Simulation summary

With DFT (PBEsol), we obtain for WTiZrN3 (space group P3m1, #156) a formation energy of -1.28 eV/atom.